r²SCAN+U run on monoclinic KNi3SbO6 (space group C2/m) finished: Wulff-averaged surface energy = 0.76 J m-2, fraction of the Wulff shape covered by the predominant {hkl} family = 37 %, Wulff shape flatness = 1.58, elongation of the crystal's equilibrium form = 1.26, particle sphericity from the Wulff construction = 0.85, formation energy of a 5 nm nanoparticle = -1.403 eV atom⁻¹
PBEsol run on AcTaO4 (space group Cmc21) finished: Wulff-averaged surface energy = 0.97 J m-2, fraction of the Wulff shape covered by the predominant {hkl} family = 40 %
r2SCAN run on Hf9Hg5C8 (space group P-3m1), face: (0 1 5) finished: Wulff-averaged surface energy = 0.85 J m-2, fraction of the Wulff shape covered by the predominant {hkl} family = 62 %, Wulff shape flatness = 3.34, elongation of the crystal's equilibrium form = 1, particle sphericity from the Wulff construction = 0.68, formation energy of a 5 nm nanoparticle = -0.668 eV atom⁻¹
r2SCAN run on orthorhombic ordered Sr0.5Ca0.5YCoRuSi2 (space group P2221) finished: Wulff-averaged surface energy = 0.73 J m-2, fraction of the Wulff shape covered by the predominant {hkl} family = 64 %, Wulff shape flatness = 3.86, elongation of the crystal's equilibrium form = 1.01, formation energy of a 5 nm nanoparticle = -0.495 eV atom⁻¹
r2SCAN run on trigonal Hf5Cd2B8 (space group P-3m1) finished: Wulff-averaged surface energy = 1.74 J m-2, fraction of the Wulff shape covered by the predominant {hkl} family = 54 %, Wulff shape flatness = 2.6, elongation of the crystal's equilibrium form = 1, particle sphericity from the Wulff construction = 0.80, formation energy of a 5 nm nanoparticle = -0.665 eV atom⁻¹
r²SCAN+U run on triclinic NaNi2Al2SbSi2O12 (space group P-1) finished: Wulff-averaged surface energy = 0.45 J m-2, fraction of the Wulff shape covered by the predominant {hkl} family = 77 %, Wulff shape flatness = 6.94, elongation of the crystal's equilibrium form = 1.03, formation energy of a 5 nm nanoparticle = -2.427 eV atom⁻¹
r²SCAN+rVV10 run on monoclinic Cs2HgSiTe4 (space group P2/c) finished: Wulff-averaged surface energy = 0.19 J m-2, fraction of the Wulff shape covered by the predominant {hkl} family = 38 %, Wulff shape flatness = 1.29, elongation of the crystal's equilibrium form = 2.03, particle sphericity from the Wulff construction = 0.82, formation energy of a 5 nm nanoparticle = -0.599 eV atom⁻¹
r2SCAN run on trigonal Zr2O2N (space group P-3m1) finished: Wulff-averaged surface energy = 0.59 J m-2, fraction of the Wulff shape covered by the predominant {hkl} family = 54 %, Wulff shape flatness = 2.63, elongation of the crystal's equilibrium form = 1, particle sphericity from the Wulff construction = 0.73, formation energy of a 5 nm nanoparticle = -2.723 eV atom⁻¹
r2SCAN run on tetragonal CsSc4Ir12Zn2Ge2 (space group I4/mmm) finished: Wulff-averaged surface energy = 0.74 J m-2, fraction of the Wulff shape covered by the predominant {hkl} family = 71 %, Wulff shape flatness = 4.97, elongation of the crystal's equilibrium form = 1, particle sphericity from the Wulff construction = 0.62, formation energy of a 5 nm nanoparticle = -0.393 eV atom⁻¹
r2SCAN run on orthorhombic LaO(O2) (space group Cmcm) finished: Wulff-averaged surface energy = 0.56 J m-2, fraction of the Wulff shape covered by the predominant {hkl} family = 47 %, Wulff shape flatness = 2.37, elongation of the crystal's equilibrium form = 1.19, particle sphericity from the Wulff construction = 0.78, formation energy of a 5 nm nanoparticle = -2.231 eV atom⁻¹
r²SCAN+rVV10 run on GaSn2Bi (space group I-42d), face: (0 0 1) finished: Wulff-averaged surface energy = 0.59 J m-2, Wulff shape flatness = 1.03, elongation of the crystal's equilibrium form = 1, particle sphericity from the Wulff construction = 0.93, formation energy of a 5 nm nanoparticle = 0.210 eV atom⁻¹, proportion of the equilibrium crystal habit covered by {001} faces = 10 %
r²SCAN+U run on 2H-BaNiO3 finished: Wulff-averaged surface energy = 0.89 J m-2, fraction of the Wulff shape covered by the predominant {hkl} family = 71 %, Wulff shape flatness = 1, elongation of the crystal's equilibrium form = 2.43, particle sphericity from the Wulff construction = 0.85, formation energy of a 5 nm nanoparticle = -1.771 eV atom⁻¹